DFT results

monoclinic NaEuAs₂O₇ (C2) by r2SCAN shifted to the HSE06 gap -> index of refraction at 21° to the a-axis for a wavelength of 589 nm 1.65, refractive index (589 nm, 34° from c) 1.68, refractive index n_b at 589 nm 1.69